DFT results

Q: What does PBE give for neutral V_Si (site 2 of 6) in SnGeSi10 (No. 8) (cell size N_atoms = 36)?
A: The calculated energy gap between occupied and unoccupied states is 0.000 eV.

Q: What does PBE give for N substituting for O (site 1 of 4) in CdZn6O7 (C2/m) (14.3% N)?
A: The calculated energy gap between occupied and unoccupied states is 0.000 eV.

Task: estimate the PBE result for neutral P_i in Al4P3As (No. 6) (cell size N_atoms = 32).
Answer: calculated energy gap between occupied and unoccupied states 0.000 eV

Task: estimate the r2SCAN+rVV10 result for a neutral Sb interstitial in Ga2AlP2Sb (P3m1) (24-atom cell).
Answer: calculated energy gap between occupied and unoccupied states 0.000 eV

Task: estimate the PBEsol+D3(BJ) result for Sn_Al (site 1 of 5) in Al5Ga2As5Sb2 (No. 8) (site fraction 1/15).
Answer: calculated energy gap between occupied and unoccupied states 0.000 eV

Q: What does revPBE+D3(BJ) give for neutral Si_i in 6H-silicon carbide (No. 186) (cell size N_atoms = 48)?
A: The calculated energy gap between occupied and unoccupied states is 0.000 eV.

Q: What does r2SCAN0 give for N_O (site 3 of 4) in MoWO6 (No. 35) (with 4.17% nitrogen)?
A: The calculated energy gap between occupied and unoccupied states is 2.404 eV, the net spin magnetisation per cell is 1 Bohr magnetons and the largest on-site spin moment is 0.605 Bohr magnetons.

Task: estimate the TPSS result for In_Sn (4-fold site) in SnCSi (No. 156) (site fraction 1/8).
Answer: calculated energy gap between occupied and unoccupied states 0.000 eV

Task: estimate the PBE result for Se_P (site 3 of 5) in GaIn5P5Sb (No. 156) (with 5% selenium).
Answer: calculated energy gap between occupied and unoccupied states 0.000 eV

Q: What does PW91 give for neutral Ga_P (site 4 of 4) in AlGa5P4As2 (No. 156) (cell size N_atoms = 36)?
A: The calculated energy gap between occupied and unoccupied states is 0.000 eV.

Q: What does vdW-DF-cx give for Bi substituting for Sn in Cu2ZnSnSe4 (I-42m) (1 in 4)?
A: The calculated energy gap between occupied and unoccupied states is 0.000 eV.

Q: What does r2SCAN give for B substituting for Si (site 4 of 4) in SnSi2Ge3 (P1) (1 in 12)?
A: The calculated energy gap between occupied and unoccupied states is 0.000 eV.